When a neutral sulfur vacancy defect (next to 3 Mo) in WMo3S4Te4 in Pmm2 (24-atom cell, μi = μi(pure element)) is calculated with r2SCAN+rVV10, the defect formation energy is 3.40 eV.

We ran PBEsol on a neutral ytterbium vacancy defect in YbCu2 in P63/mmc (Yb-rich case, periodic cell with 36 atoms) and found that its defect formation energy is 1.40 eV.

We ran r2SCAN on a neutral silicon vacancy defect (site 2 of 3) in Si3CGe2 in Cm (36-atom cell, μi = μi(pure element)) and found that its defect formation energy is 3.12 eV.

We ran r2SCAN+SOC on a neutral rhodium vacancy defect in Mg3RhPt2 in P-3m1 (48-atom cell, μi = μi(pure element)) (remark: doubtful: it includes the strain energy of another functional's geometry) and found that its defect formation energy is 1.01 eV.

When a neutral native nitrogen interstitial in La3Ni2N3P2 in I4/mmm (50-atom cell, μi = μi(pure element)) is calculated with PBEsol, the defect formation energy is 0.23 eV.

We ran SevenNet-0 (machine-learned potential) on a neutral titanium vacancy defect (next to 6 Au, 6 Ti and 2 Zr) in ZrTi3Au4 in P4mm (32-atom cell, μi = μi(pure element)) and found that its defect formation energy is 1.64 eV.

When a neutral platinum vacancy defect (13-fold site) in Pt2PdGe in Fmmm (32-atom cell, μi = μi(pure element)) is calculated with HSE06 (remark: doubtful: it includes the strain energy of another functional's geometry), the defect formation energy is 1.14 eV.

We ran r2SCAN on a neutral tantalum vacancy defect (site 1 of 2) in HfTaNbC3 in P3m1 (48-atom cell, μi = μi(pure element)) and found that its defect formation energy is 5.53 eV.

We ran vdW-DF on a neutral W vacancy in ZrV4W in F-43m (24-atom cell, from the pure elements) (remark: doubtful: it includes the strain energy of another functional's geometry) and found that its defect formation energy is 4.57 eV.

We ran PET-MAD-S 1.6 (machine-learned potential) on a neutral interstitial boron atom in La2Pd2Au3 in C2/m (28-atom cell, μi = μi(pure element)) and found that its defect formation energy is 1.14 eV.

We ran r2SCAN on a neutral yttrium vacancy defect in MgY2In9 in P4/mmm (24-atom cell, μi = μi(pure element)) and found that its defect formation energy is 2.27 eV.

We ran r2SCAN+D3(BJ) on a neutral hafnium vacancy defect in a sheet of Ag2HfCl6 (36-atom cell, μi = μi(pure element)) (remark: doubtful: it includes the strain energy of another functional's geometry) and found that its defect formation energy is 10.73 eV.

We ran AM05 on a neutral K vacancy in RbKAgP in P21/m (32-atom cell, from the pure elements) (remark: doubtful: it includes the strain energy of another functional's geometry) and found that its defect formation energy is 1.46 eV.

When neutral antisite cobalt on the chromium sublattice in V4CrCo in P4/mmm (24-atom cell, μi = μi(pure element)) is calculated with r2SCAN+rVV10, the defect formation energy is -0.16 eV.

When a neutral germanium vacancy defect (site 7 of 12) in SnGe12Si in R3m (42-atom cell, μi = μi(pure element)) is calculated with PET-OMAD-S (machine-learned potential), the defect formation energy is 2.40 eV.

When a neutral Al vacancy (site 3 of 6) in Ir3RhAl6 in P3m1 (30-atom cell, from the pure elements) is calculated with LDA (remark: doubtful: it includes the strain energy of another functional's geometry), the defect formation energy is 3.73 eV.